With PBEsol on r2SCAN geometries, we obtain for Sn migration by the vacancy mechanism in TaC (space group Fm-3m) (on C's site, paired with a vacancy of C) (remark: the same calculation in r2SCAN missed its lab check) a Q at fixed vacancy concentration of 3.08 eV.
Calculations on a surface Ti atom (bonded to 5 N, and to Ga of the adsorbate; 0.1 Å below the adsorbate-free surface's top heavy atom) beside the adsorbed product of the step GaEt3 → GaEt2* + Et* on clean TiN(100) (areal coverage of 0.86 per square nanometer) with r2SCAN+rVV10 (remark: the product may have lower forms) yield a min. Ti-N bond distance of 2.03 Å, a Ti-N bond length (max) of 2.25 Å and a d(Ti–Ga_ads) of 2.59 Å.
Calculations on a vacancy on the oxygen sublattice next to an aluminum atom occupying a hafnium lattice site in polar orthorhombic hafnium oxide (space group Pca2₁) (charge +2, spin 1/2, on the O site with 4 Hf at a mean 2.18 Å, about C1 symmetry, nucleus: Hf with 6 O at 2.00 to 2.20 Å, 3.24 Å from the atom with the most spin) with r2SCAN on HSE06 geometries (remark: the electron may be partly the host's own; the isotropic part lacks core polarization) yield an A_iso(¹⁷⁷Hf) of -3.95 MHz and a ¹⁷⁷Hf anisotropic hyperfine parameter b (A∥ = a + 2b) of -0.19 MHz.
Calculations on an O atom (neighbours In at 2.06 Å (which has 6 O), In at 2.11 Å (6 O), In at 2.20 Å (6 O), In at 2.27 Å (5 O)) in amorphous indium gallium oxide with an atomic In:Ga ratio of 3:1 (no defects, quench #5) with r2SCAN ΔSCF (remark: not checked against measurements; a learned potential made the glass) yield an O 1s core-level binding energy shift relative to the O average in the defect-free film of 0.22 eV.
Calculations on the Σ51 (117)[1-10] symmetric tilt grain boundary in fcc Cu (pulled along its normal at 0 K with the lateral lattice held, 48-site bicrystal 2.5 Å across at its narrowest with boundaries 12 Å apart, 450 eV cutoff, strain counted from the clean bicrystal's length) with r²SCAN yield a maximally elongated Cu–Cu bond length, 0% strain of 2.60 Å and a largest interstitial hole radius at 0% strain, measured to the nearest atom centre of 1.9 Å.
With HSE06, we obtain for a Ga dangling bond with three As back-bonds plus an added F atom near the interface between HfO₂ and GaAs(110) (d = 0.9 Å into GaAs, measured from interface 1 (HfO₂ on the upper (110) face of GaAs)) (remark: one site in one model; the passivant also bonds to other atoms) a net spin magnetic moment in charge state 0 of 0.00 μ_B, a F–Ga bond length, the shortest bond of the F atom, in charge state 0 of 1.964 Å and an intrinsic atomic orbital (IAO) partial charge of F in charge state 0 of -0.48 e.
Calculations on the reaction 1/2 S2(g) → S(surface) on (010) surface of NiSi (indexed in Pnma with b as the shortest axis), initially clean, following adsorption of 14.2 sulfur atoms per nm² (periodic surface cell, 1.13 nm² in area) with RPBE//r2SCAN+rVV10 (remark: not checked against measurements; a rebuilt layer, which a real surface needn't reach; the starting surface has a lower form) yield a ΔEr averaged over coverage from 0 to this value of -1.43 eV and a mean ΔE_rxn from 10.6 nm⁻² up to this coverage of -1.39 eV.
With HSE06 on r2SCAN geometries, we obtain for AlP (F-43m) with Mg on 3.12% of the Al sites (7.6×10²⁰ cm⁻³) (periodic array of neutral dopants, at the undoped r2SCAN lattice, no spin-orbit coupling) (remark: not checked against measurements) a v_doped/v_undoped (band velocity at the Fermi surface, supercell folding corrected) of 0.94, an unfolded spectral weight at the Fermi level of 80 %, a site-projected band weight on Mg (Fermi surface) of 1.3 % and a contribution of the replaced host atom to the band at the Fermi surface before doping of 0.5 %.
With PBEsol on HSE06 geometries, we obtain for Ge on Al's site next to Ge on Al's site in wurtzite AlN (space group P63mc) (charge +1, spin 1/2, about Cs symmetry, nucleus: Al with 4 N at 1.88 to 1.90 Å, 6.23 Å from the atom with the most spin, mean of 2 alike) (remark: this charge is never the stable one) an aluminum-27 nuclear quadrupole coupling eQV_zz/h of 1.79 MHz and a spin-up minus spin-down electron count in the atom's Voronoi cell of 0.004 electrons.
With HSE06, we obtain for a Si vacancy close to the interface between pseudomorphic Si and the underlying Si₀.₇₅Ge₀.₂₅(001) (7.4 Å on the Si side of interface 1, site bonded to 4 Si atoms) (remark: one site in one model; one charge is only metastable; this method missed its lab check) a +2/+1 trap level above the Si₀.₇₅Ge₀.₂₅ valence band edge of -0.13 eV, a (+2/+1) charge transition level below the CBM of Si₀.₇₅Ge₀.₂₅ of 1.14 eV, a (+2/+1) charge transition level above the Si VBM of 0.03 eV, a CTL (+2/+1) depth below the Si CBM of 0.95 eV, a +1/0 trap level above the Si₀.₇₅Ge₀.₂₅ valence band edge of -0.05 eV and a (+1/0) charge transition level below the CBM of Si₀.₇₅Ge₀.₂₅ of 1.06 eV.
With RPBE//rev-vdW-DF2, we obtain for the reaction C2H6* → 2 CH3* on Al-terminated NiAl(100) (remark: not checked against measurements) a reaction energy with each species adsorbed separately of -0.79 eV.
Calculations on the entrance-channel complex of the gas-phase Al(CH₃O)₂(CH₃) + CH₃OH → Al(CH₃O)₃ + CH₄ protolysis (singlet state) with ωB97X-D3(BJ) yield an entropy minus the summed entropies of the isolated reactants, all at 1 bar and 298 K of -158.5 J/(mol K) and a Σq_Hirshfeld (atoms of reactant 1) of -0.27 e.